{"compound": "Be4Si2O7(OH)2", "space_group": "No. 44", "method": "DD-r2SCANH", "theoretical energy band gap [eV]": 9.52}
{"compound": "SrAl2C2", "space_group": "No. 164", "method": "HSE", "theoretical energy band gap [eV]": 1.13}